Calculated properties

According to HISS, a phosphorus dopant on an oxygen site (P_O) in baddeleyite-type hafnium oxide (3-coordinate O site, mean O–Hf bond length 2.08 Å, spin-only moments 1 μB (charge +2) and 0 μB (charge +1), charge +1 in a higher-lying local minimum) (remark: it has rearranged away from the named sites; one charge is never the lowest (negative U); the host also self-traps holes; from an extrapolated curve; such barriers missed their lab check, and real ones can be far lower) has a classical capture barrier from the configuration-coordinate curves (hole capture at charge +1) of 1.29 eV.